First-principles data

LiPd₄Zn₈ [I4/mmm] by r2SCAN → mass that the first step takes up as Mg 9.3 %
α-Al(110)/orthorhombic Ca₂Sn(001), fit 3 by r2SCAN+rVV10 with HSE06 band edges (remark: this method failed a lab check: a barrier's change between two metals on one substrate) → electron barrier 0.363 eV, hole barrier 0.0163 eV
pyrite-type PtAs₂(110) covered by SiC(110) [F4̄3m], fit 2 by r2SCAN+rVV10 → work of separation 3.16 J/m², shortest distance across 1.92 Å, interface dipole 0.468 eV
tetragonal Co₂B(101)/tetragonal LaCuOSe(102) by r2SCAN+rVV10 with HSE06 band edges (remark: this method failed a lab check: a barrier's change between two metals on one substrate) → electron barrier 1.67 eV, hole barrier 0.958 eV
monolayer α-In2Se3 (tetrahedral In down) on In(101) by r2SCAN+rVV10 → unrelaxed work of separation 0.333 J/m², spacing 3.29 Å, work function of the contact 3.96 eV, change of vacuum level on adding the sheet 1.56 eV
Fm-3m Pb(111) on P-3m1 Ac2O3(0001) by r2SCAN+rVV10 (remark: this method failed a lab check: work of separation) → work of separation 0.542 J/m²
Ti₄GaC₃ MAX phase by r2SCAN → shear modulus 149 GPa, Young's modulus 353 GPa
Fm-3m Ag(110) on Pnma La2TiO5(100) by r2SCAN+rVV10 with HSE06 band edges (remark: this method failed a lab check: a barrier's change between two metals on one substrate) → electron barrier 1.65 eV, hole barrier 3.44 eV
tetragonal SnF₄(001)/rhombohedral Ba₃Nb₂O₈(011̄2) heterostructure by r2SCAN+rVV10 with HSE06 band edges → valence offset (film less substrate) -3.75 eV, conduction offset (film less substrate) -4.40 eV
Fm-3m Pt(100) on P4/nmm PrSF(001), fit 2 by r2SCAN+rVV10 → shortest distance across 2.24 Å, interface dipole 0.890 eV
orthorhombic Rh₂S₃(001)/cubic BaSnO₃(110) heterostructure by r2SCAN+rVV10 with HSE06 band edges → valence offset (film less substrate) 1.93 eV, conduction offset (film less substrate) 0.495 eV
P42/mnm RuO2(110) on Fm-3m Au(110), fit 3 by r2SCAN+rVV10 → work of separation 1.38 J/m², shortest distance across 2.03 Å, contact potential 0.518 eV